Simulation summary

r2SCAN predicts that the C11b MoSi2(110) / 7.1 B atoms per nm² / C11b MoSi2(110) junction (listed from the bottom up, close-packed rows parallel) (remark: an idealized interface; a lower structure may exist) has a mean Bader charge of the interlayer's B atoms of -0.61 e, a shortest B-Si distance of 2.08 Å and a shortest B-Mo distance of 2.21 Å.
r2SCAN gives the fcc Ir(111)/B/fcc Ir(111) junction with 3.5 B atoms per nm² (listed from the bottom up, close-packed rows parallel, the two leads aligned) (remark: an idealized interface) a mean Bader charge of the interlayer's B atoms of 0.30 e and a shortest B-Ir distance of 2.17 Å.
r2SCAN gives the bcc W(110)/B (3.5 atoms/nm²)/bcc W(110) interface (listed from the bottom up, close-packed rows parallel) (remark: an idealized interface) a mean Bader charge of the interlayer's B atoms of -0.78 e and a shortest B-W distance of 2.21 Å.
r2SCAN predicts that the fcc Rh(111)/B/fcc Rh(111) junction with 12.4 B atoms per nm² (listed from the bottom up, close-packed rows parallel, the two leads twinned) (remark: an idealized interface) has a mean Bader charge of the interlayer's B atoms of 0.30 e and a shortest B-Rh distance of 2.09 Å.